At the HSE06+BSE level, thallium(I) nitrate in R3m, rhombohedral (on the lattice of KNO3) shows a binding energy of the lowest direct exciton of 2.666 eV and an energy of the lowest bright exciton of 2.679 eV.